- Cl/Si0.5Ge0.5(100)-(2×1) with two Cl per dimer, one on each atom, surface Si atom (bonded to Cl, Si and 2 Ge, and to N of the adsorbate; 1.7 Å below the adsorbate-free surface's top heavy atom) beside intact adsorbed Hf(NMe2)4, coverage 0.82 per nm²: r²SCAN+rVV10 (remark: one random arrangement of the alloy; at best metastable, as a reacted form is lower) internuclear distance of the silicon-chlorine bond 2.35 Å, Si–Si bond length 2.41 Å, Si-Ge bond length (min) 2.46 Å, longest Si–Ge bond length 2.62 Å, Si–N bond length to the adsorbate 1.88 Å